DFT results

[evGW0@r2SCAN] C₅OsSe₅ in C2/c: calculated lowest direct bandgap = 2.460 eV
[PBE0] LiAlSiGeO6 in P2: calculated lowest direct bandgap = 7.199 eV
[optB88-vdW] ZrMnO₄ in P2₁/c: calculated lowest direct bandgap = 0.977 eV
[PBE0] HfPt₂S₆ in P3̄1m: calculated lowest direct bandgap = 2.808 eV
[GGA-PBEsol] Ba3AlO4F in I4/mcm: calculated lowest direct bandgap = 3.959 eV
[HSE06+D3(BJ)] In2Se5 in Cc, -3% uniaxial strain along [100]: calculated lowest direct bandgap = 2.118 eV
[HSE06+D3] C₆H₂F₄O₂ in P2₁/c, at 1 GPa: calculated lowest direct bandgap = 4.344 eV
[HSE06+D3] PbH₄ in C2/c: calculated lowest direct bandgap = 5.282 eV